Benchmark for spinel MnRh2O4

Néel temperature: calculated: r²SCAN+U 36 K | expt.: 15 K
Lattice constant a: calculated: PBE+U 8.725 Å; r2SCAN 8.617 Å; PBE 8.658 Å; PBEsol 8.54 Å | expt.: 8.613 Å (spinel)
Curie-Weiss temperature: calculated: r²SCAN+U -32 K | expt.: -25 K (spinel)